PET-OMat-S (machine-learned potential) run on monoclinic Sr2Ni4SiGe (P2_1/m) finished: bulk modulus = 64 GPa
vdW-DF2 run on tetragonal Zr3Al2 (100) (P4_2/mnm), 11.4-Å-thick slab finished: work function = 3.92 eV
optB86b-vdW run on 2H-TaS2, Rh replacing Ta, substituted fraction x = 1/8 (remark: doubtful: it includes the strain energy of another functional's geometry) finished: substitution energy = 1.65 eV
r²SCAN+D4 run on orthorhombic MgZnO2 (100) (Pmma), 10.6-Å-thick slab finished: computed band gap = 2.98 eV [observed: Mg0.5Zn0.5O (alloy): band gap = 4.5 eV (film, metastable solid solution)]
PBEsol run on trigonal CaFeTeO6 (P312), neutral Ca self-interstitial, periodic cell with 27 atoms finished: net spin moment of the cell = 4 μB, largest spin moment on one atom = 1.161 μB
HSE06 run on tetragonal Fe2Al (100) (I4/mmm), 7.2-Å-thick slab finished: work function = 3.58 eV
r²SCAN run on rhombohedral CuHfNS (11-20) (R-3m), 5.4-Å-thick slab finished: ionization potential = 4.95 eV
LDA run on trigonal Nb2CuCS2 (P3m1), neutral Cu-on-Nb antisite defect (3-fold site), 24 atoms per supercell, pure elements as reference finished: defect formation energy = 3.65 eV
AM05 run on tetragonal RuCu3Zn4 (P4/mmm), neutral missing Zn atom, periodic cell with 32 atoms finished: density of states within about 0.4 eV of the Fermi level = 0.369 states/eV per atom
HISS run on trigonal RhTeBr (P3m1) finished: computed band gap = 1.67 eV
PBEsol run on orthorhombic HgZn4S3Se2 (100) (Imm2), 7.9-Å-thick slab finished: computed band gap = 1.47 eV
PBEsol run on trigonal Ca3PdAl3Ge2 (P31m), As replacing Ge, substituted fraction x = 1/6 finished: density of states within about 0.4 eV of the Fermi level = 0.316 states/eV per atom
optB86b-vdW run on YMn2Si2 (I4/mmm) finished: computed band gap = 0.00 eV
PBEsol run on cubic NbRu2Al (Fm-3m), Cd replacing Al, substituted fraction x = 1/8 finished: density of states within about 0.4 eV of the Fermi level = 0.266 states/eV per atom
PET-OMat-S (machine-learned potential) run on trigonal RuNi3Cu2 (11-20) (P3m1), 3.8-Å-thick slab finished: surface energy = 2.19 J/m²
GAM run on cubic Na3AuIn2 (Fd-3m), neutral Au-on-Na antisite defect, periodic cell with 24 atoms finished: density of states within about 0.4 eV of the Fermi level = 0.367 states/eV per atom